DFT results

[r2SCAN+rVV10//rev-vdW-DF2] the reaction CH2* → CH* + H* on Si-terminated ZrSi2(021) (axes c < a < b) (remark: the same calculation in rev-vdW-DF2 missed its lab check): activation energy (E_a) relative to the adsorbed reactant state = 0.88 eV
[rev-vdW-DF2] SiCl2F(a) → SiCl2(a) + F(a) on the Si-terminated (112) face of the tetragonal polymorph of WSi2 (remark: this method missed its lab check): activation energy (E_a) relative to the adsorbed reactant state = 0.83 eV
[optB88-vdW//rev-vdW-DF2] the reaction Al(C2H5)(acac)* → Al(acac)* + C2H5* on Al/Rh-terminated RhAl(110), acac: acetylacetonate (remark: the same calculation in rev-vdW-DF2 missed its lab check): activation energy (E_a) relative to the adsorbed reactant state = 0.83 eV
[RPBE//rev-vdW-DF2] decomposition of surface-bound HCHO to surface-bound HCO and hydrogen adatom on Mo(321): activation energy (E_a) relative to the adsorbed reactant state = 0.51 eV, transition-state energy referenced to the vapour-phase reactant = -1.25 eV
[rev-vdW-DF2] the reaction HCOOH* → COOH* + H* on Ru(0001) precovered with 1.9 (EtCp) per nm², 1.59 nm² cell (remark: this method missed its lab check on clean surfaces' barriers): activation energy (E_a) relative to the adsorbed reactant state = 0.32 eV, reverse activation barrier from the separately adsorbed products = 1.13 eV
[rev-vdW-DF2] CH3CHCH2_ad → CH3CCH2_ad + H_ad on δ-Ni2Si (100) (Ni-terminated, axes b < a < c) (remark: this method missed its lab check): activation energy (E_a) relative to the adsorbed reactant state = 0.99 eV, transition-state energy referenced to the vapour-phase reactant = -0.39 eV
[r2SCAN+rVV10//rev-vdW-DF2] elementary step NbH2* + * → NbH* + H* on NbSi2(10-12) with Si termination (remark: the same calculation in rev-vdW-DF2 missed its lab check; the surface itself rearranges): activation energy (E_a) relative to the adsorbed reactant state = 0.49 eV
[r2SCAN+rVV10//rev-vdW-DF2] elementary step COH* + * → CO* + H* on TaSi2(10-12) with Si termination (remark: the same calculation in rev-vdW-DF2 missed its lab check): activation energy (E_a) relative to the adsorbed reactant state = 0.50 eV